Computed values

- delta′-niobium(III) nitride, (10-10) slab, 10.3 Å thick: WC electronic DOS in a window of about ±0.2 eV centered on the Fermi energy 0.510 states/eV per atom
- tetragonal HfGeZr2O8 (P-42m): DFT (PBE) volume per atom 11.0 Å³/atom
- tetragonal SrAu2As2 (P4/nmm), (100) slab, 9.0 Å thick: DFT (PBE) electronic DOS in a window of about ±0.2 eV centered on the Fermi energy 0.411 states/eV per atom
- rutile magnesium difluoride, neutral H_i center, 24-atom supercell: HSE06@PBE (remark: doubtful) calculated largest gap near EF 4.025 eV; vs observed: undoped MgF2 (P42/mnm): optical gap 11.8 eV (single crystal)
- zinc blende cadmium(II) telluride: optB88-vdW polycrystalline longitudinal sound velocity 3.156 km/s, vt (polycrystal) 1.520 km/s, Debye temperature ΘD from the average sound velocity 153.3 K; vs observed: longitudinal speed of sound 3.4 km/s (zincblende, 300 K), transverse speed of sound 1.7 km/s (zincblende, 300 K), Debye temperature 160 K (calorimetric, limit T to 0 K)
- orthorhombic TiCrSi2 (Imm2): DFT (PBEsol) volume per atom 13.2 Å³/atom
- trigonal Ge3C (P3m1): r2SCAN meta-GGA electronic DOS in a window of about ±0.2 eV centered on the Fermi energy 0.165 states/eV per atom, average band velocity magnitude at EF 4.722 10⁵ m/s
- fcc copper, (111) slab, 12.6 Å thick: RPBE calculated energy band gap 0.00 eV; vs observed: bulk Cu (Fm-3m): band gap 0 eV (a metal, no gap)
- trigonal ordered PtSe0.25S1.75 (P3m1), sheet, 1-layer-thick film: r2SCAN+D3(BJ) cleavage energy 0.42 J/m²
- orthorhombic ordered Ge0.5Si0.5O2 (Cmmm), (100) slab, 6.1 Å thick: DFT (PBEsol) calculated energy band gap 3.25 eV
- wurtzite indium mononitride (P63mc), (11-20) slab, 7.1 Å thick: MACE-MPA-0+D3(BJ) (machine-learned potential) surface energy per unit area 1.60 J/m²
- rhombohedral ordered ZnSn0.5Si0.5O3 (R3): MACE-MPA-0+D3(BJ) (machine-learned potential) volume per atom 10.4 Å³/atom
- BeBr2 (Ibam), neutral Br interstitial, 30-atom cell: PBE+D3(BJ) total magnetic moment per cell 1 μ_B, maximum spin magnetic moment on a single atom 0.340 μ_B
- monoclinic Sc4O3Se2S (C2), (100) slab, 8.8 Å thick: DFT-LDA (remark: doubtful: it includes the strain energy of another functional's geometry) surface energy per unit area 0.45 J/m²
- cuprite red copper oxide: HSE06 hybrid DFT calculated energy band gap 2.13 eV; vs observed: band gap 2.17 eV (0 K)
- orthorhombic Sc5InN6 (Cmmm): vdW-DF-cx electron band mass 0.27 m_e